## TiTeSe4 (Imma), holes
HSE06 + spin-orbit coupling results
highest power factor normalised by the relaxation time at 300 K with a Seebeck coefficient of magnitude no less than 100 microvolts per K: 1.5 ×10¹⁰ W/(m K² s)
highest power factor normalised by the relaxation time at 600 K with a Seebeck coefficient of magnitude no less than 100 microvolts per K: 14 ×10¹⁰ W/(m K² s)

## half-Heusler BiPdLa, electron transport
HSE06 + spin-orbit coupling results
maximum PF/τ at 300 K: 22 ×10¹⁰ W/(m K² s)
maximum PF/τ at 600 K: 52 ×10¹⁰ W/(m K² s)
maximum PF/τ at 900 K: 84 ×10¹⁰ W/(m K² s)

## ZrPbTl$_{2}$Se$_{4}$ (C2/c), positive charge carriers (holes)
HSE06 + spin-orbit coupling results
highest power factor normalised by the relaxation time at 300 K with a Seebeck coefficient of magnitude no less than 100 microvolts per K: 2.4 ×10¹⁰ W/(m K² s)
highest power factor normalised by the relaxation time at 600 K with a Seebeck coefficient of magnitude no less than 100 microvolts per K: 6.5 ×10¹⁰ W/(m K² s)
highest power factor normalised by the relaxation time at 900 K with a Seebeck coefficient of magnitude no less than 100 microvolts per K: 15 ×10¹⁰ W/(m K² s)

## Sr2TaO3N (Cmcm), holes
HSE06 + spin-orbit coupling results
maximum PF/τ at 300 K: 10 ×10¹⁰ W/(m K² s)
maximum PF/τ at 600 K: 19 ×10¹⁰ W/(m K² s)
maximum PF/τ at 900 K: 28 ×10¹⁰ W/(m K² s)